Computed values

| Formula | Functional | Remark | Result |
|---|---|---|---|
| surface reaction TiBr4* + AlCl3* → AlBrCl3* + TiBr3* on the Al-terminated γ-TiAl(110) surface | rev-vdW-DF2 | close to its periodic image, so may depend on the cell's size; further bonds break past the saddle | Ti-Br distance in the transition state (breaking bond) 3.98 Å; Br-Al distance in the transition state (forming bond) 3.11 Å; magnitude of the transition state's imaginary frequency (rigid slab) 52 cm-1; net Bader charge on the adsorbate in the transition state -2.95 e; zero-point correction to the forward barrier -0.01 eV |
| Langmuir–Hinshelwood step Al(N(CH3)2)3* + TiBr4* → Al(N(CH3)2)3Br* + TiBr3* on the Al-terminated Al3Ti(110) slab | rev-vdW-DF2 | - | Ti-Br distance in the transition state (breaking bond) 3.11 Å; Al-Br distance in the transition state (forming bond) 2.98 Å; magnitude of the transition state's imaginary frequency (rigid slab) 91 cm-1; net Bader charge on the adsorbate in the transition state -2.05 e; zero-point correction to the forward barrier 0.01 eV |
| the reaction Ti(NH2)Br4* → Ti(NH2)Br3* + Br* on N/Ti-terminated TiN(100) | rev-vdW-DF2 | - | Ti-Br distance in the transition state (breaking bond) 3.63 Å; magnitude of the transition state's imaginary frequency (rigid slab) 17 cm-1; net Bader charge on the adsorbate in the transition state -1.10 e; zero-point correction to the forward barrier -0.01 eV |